Calculated properties

transition-state theory on rev-vdW-DF2//r2SCAN+rVV10 gives the reaction MoO2Cl2 → MoO2Cl* + Cl* at a full inhibitor layer of butanal (bound by butanal → C4H7O* + ½ H2; 4.0 per nm²) on pristine W(110) (in-plane cell area 1.48 nm², pressure of the gas 10 Pa) (remark: not checked against measurements; with estimated vibrations) a log10 of the rate constant from the adsorbed state in s⁻¹ at 400 °C of 5.7.
transition-state theory on rev-vdW-DF2//r2SCAN+rVV10 predicts that the reaction [C4H9S]* + MoO2Br2 → Br* + [C4H9S]MoO2Br at a full inhibitor layer of butanethiol (bound by BuSH → C4H9S* + ½ H2; 5.6 per nm²) on clean TiN(100) (in-plane cell area 1.78 nm², pressure of the gas 10 Pa) (remark: not checked against measurements; from a constrained structure, not a true saddle; the reference layer relaxed to a lower form; the top may be a constrained point on the way into the layer; with estimated vibrations) has a log10 of the rate constant from the adsorbed state in s⁻¹ at 400 °C of -3.0.
transition-state theory on optB88-vdW//r2SCAN+rVV10 predicts that the reaction Ta(NMe2)5 → Ta(NMe2)4* + NMe2* (Ta(NMe2)5 = pentakis(dimethylamido)tantalum) on bare Cu(111) (0.88 nm² cell, gas at 10 Pa) (remark: r2SCAN+rVV10 missed its lab check on sticking probabilities; crowded by its periodic images; with estimated vibrations) has a log10 of the rate constant from the adsorbed state in s⁻¹ at 250 °C of -0.6.
transition-state theory on optB88-vdW//r2SCAN+rVV10 gives the reaction Si-H* + SiHCl3 → Si-SiHCl2* + HCl on Si(100) (2×1) reconstructed surface with every dimer atom capped by one H (in-plane cell area 1.18 nm², pressure of the gas 10 Pa) (remark: r2SCAN+rVV10 missed its lab check on sticking probabilities; with estimated vibrations) a log10 of the rate constant from the adsorbed state in s⁻¹ at 250 °C of -4.8.
transition-state theory on ωB97M-V//r2SCAN+rVV10 predicts that the reaction O-H* + Ru(tmm)(CO)3 → O-Ru(CO)3(tmm·H)* (Ru(tmm)(CO)3 = tricarbonyl(trimethylenemethane)ruthenium) at a full inhibitor layer of butylphosphonic acid (bound by BuPO3H2 + OH* → PC4H10O3* + H2O; 5.4 per nm²), less one molecule per cell, on amorphous Al2O3 surface with an OH density of 7.2 nm⁻² (in-plane cell area 1.11 nm², pressure of the gas 10 Pa) (remark: not checked against measurements; from a constrained structure, not a true saddle; one patch of a glass that a learned potential made; the reference layer relaxed to a lower form; the slab has a lower form; with estimated vibrations) has a log10 of the rate constant from the adsorbed state in s⁻¹ at 250 °C of -57.8.
transition-state theory on HSE06-D3(BJ)//r2SCAN+rVV10 gives the reaction [C5H7O2]* + HfCl4 → Cl* + [C5H7O2]HfCl3* at a full inhibitor layer of acetylacetone (enol) (bound by Hacac + OH* → C5H7O2* + H2O; 3.1 per nm²) on amorphous Ta2O5 surface with an OH density of 4.7 nm⁻² (in-plane cell area 1.27 nm², pressure of the gas 10 Pa) (remark: not checked against measurements; from a constrained structure, not a true saddle; one patch of a glass that a learned potential made; the slab has a lower form; the top may be a constrained point on the way into the layer; with estimated vibrations) a log10 of the rate constant from the adsorbed state in s⁻¹ at 250 °C of 1.6.
transition-state theory on optB88-vdW//r2SCAN+rVV10 predicts that the reaction O-[C3H9Si]* + Ru(dmpd)2 → O-Ru(dmpd)* + [C3H9Si]dmpd (Ru(dmpd)2 = bis(2,4-dimethylpentadienyl)ruthenium) at a full inhibitor layer of (dimethylamino)trimethylsilane (bound by SiMe3(NMe2) + H* → SiC3H9* + C2H7N; 2.8 per nm²) on amorphous SiO2 surface with an OH density of 4.1 nm⁻² (in-plane cell area 1.45 nm², pressure of the gas 10 Pa) (remark: not checked against measurements; from a constrained structure, not a true saddle; one patch of a glass that a learned potential made; the slab has a lower form; with estimated vibrations) has a log10 of the rate constant from the adsorbed state in s⁻¹ at 250 °C of -31.3.
transition-state theory on rev-vdW-DF2//r2SCAN+rVV10 gives the reaction Ru(chd)(CO)3 → C9H7O3Ru* + H* (by C-H scission; Ru(chd)(CO)3 = tricarbonyl(1,3-cyclohexadiene)ruthenium) at a full inhibitor layer of acetic acid (bound by AcOH → C2H3O2* + ½ H2; 7.6 per nm²) on pristine Ru(0001) (in-plane cell area 1.57 nm², pressure of the gas 10 Pa) (remark: not checked against measurements; a surface atom is drawn up, over an unknown barrier; from a constrained structure, not a true saddle; the inhibitors move aside, over an unknown barrier; with estimated vibrations) a log10 of the rate constant from the adsorbed state in s⁻¹ at 250 °C of -46.8.
transition-state theory on optB88-vdW//r2SCAN+rVV10 predicts that the reaction SiMe3(NMe2) → SiMe3* + NMe2* (SiMe3(NMe2) = (dimethylamino)trimethylsilane) on pristine Pt(111) (in-plane cell area 1.07 nm², pressure of the gas 10 Pa) (remark: r2SCAN+rVV10 missed its lab check on sticking probabilities; its electronic state is in doubt; with estimated vibrations) has a log10 of the rate constant from the adsorbed state in s⁻¹ at 250 °C of 2.5.
transition-state theory on optB88-vdW//r2SCAN+rVV10 gives the reaction [C2H3O2]* + MoCl5 → Cl* + [C2H3O2]MoCl4 at a full inhibitor layer of acetic acid (bound by AcOH + NH2* → C2H3O2* + NH3; 4.3 per nm²), less one molecule per cell, on NH2/NH-terminated amorphous Si3N4 (4.3 NH2/nm², 4.3 NH/nm²) (in-plane cell area 1.16 nm², pressure of the gas 10 Pa) (remark: not checked against measurements; its edge-sharing tetrahedra may be unusually reactive; one patch of a glass that a learned potential made; the slab has a lower form; with estimated vibrations) a log10 of the rate constant from the adsorbed state in s⁻¹ at 400 °C of -3.0.
transition-state theory on optB88-vdW//r2SCAN+rVV10 gives the reaction MoOCl4 → MoOCl3* + Cl* on Cu2O(100) with 5.6 bridging OH per nm² (a model of copper's native oxide) (1.43 nm² cell, gas at 10 Pa) (remark: r2SCAN+rVV10 missed its lab check on sticking probabilities; a spin crossing wasn't calculated; an electron probably moves on adsorption) a log10 of the rate constant from the adsorbed state in s⁻¹ at 250 °C of 7.0.
transition-state theory on rev-vdW-DF2//r2SCAN+rVV10 gives the reaction O-H* + Ru(EtCp)2 → O-Ru(EtCp)* + EtCpH (Ru(EtCp)2 = bis(ethylcyclopentadienyl)ruthenium) at a full inhibitor layer of butanethiol (bound by BuSH + OH* → C4H9S* + H2O; 3.0 per nm²) on hydroxylated monoclinic ZrO2(-111), with 4.5 bridging OH per nm² (1.33 nm² cell, gas at 10 Pa) (remark: not checked against measurements; from a constrained structure, not a true saddle; with estimated vibrations) a log10 of the rate constant from the adsorbed state in s⁻¹ at 250 °C of -21.6.
transition-state theory on rev-vdW-DF2//r2SCAN+rVV10 gives the reaction O-H* + Ru(C6H6)(chd) → O-Ru(chd)(C6H6·H)* (Ru(C6H6)(chd) = (benzene)(1,3-cyclohexadiene)ruthenium) on amorphous TiO2 surface with an OH density of 4.1 nm⁻² (in-plane cell area 1.46 nm², pressure of the gas 10 Pa) (remark: this method missed its lab check on sticking probabilities; a lower path may exist; one patch of a glass that a learned potential made; with estimated vibrations) a log10 of the rate constant from the adsorbed state in s⁻¹ at 250 °C of -0.1.
transition-state theory on ωB97M-V//r2SCAN+rVV10 gives the reaction [C4H9S]* + Hf(NMe2)4 → NMe2* + [C4H9S]Hf(NMe2)3 (Hf(NMe2)4 = tetrakis(dimethylamido)hafnium) at a full inhibitor layer of butanethiol (bound by BuSH + OH* → C4H9S* + H2O; 3.3 per nm²) on amorphous HfO2 surface with an OH density of 6.7 nm⁻² (in-plane cell area 1.19 nm², pressure of the gas 10 Pa) (remark: not checked against measurements; from a constrained structure, not a true saddle; one patch of a glass that a learned potential made; with estimated vibrations) a log10 of the rate constant from the adsorbed state in s⁻¹ at 250 °C of -0.6.
transition-state theory on rev-vdW-DF2//r2SCAN+rVV10 predicts that the reaction PCl3 → PCl2* + Cl* (opening one of the surface's Si-Ge bonds) on Si0.5Ge0.5(100)-(2×1):H (1 H per dimer atom) (in-plane cell area 1.22 nm², pressure of the gas 10 Pa) (remark: this method missed its lab check on sticking probabilities; a lower path may exist; one random arrangement of the alloy; with estimated vibrations) has a log10 of the rate constant from the adsorbed state in s⁻¹ at 250 °C of -0.7.
transition-state theory on optB88-vdW//r2SCAN+rVV10 predicts that the reaction Et2S → C2H5S* + C2H5* (Et2S = diethyl sulfide) on pristine Mo(110) (in-plane cell area 1.12 nm², pressure of the gas 10 Pa) (remark: r2SCAN+rVV10 missed its lab check on sticking probabilities; with estimated vibrations) has a log10 of the rate constant from the adsorbed state in s⁻¹ at 250 °C of 6.1.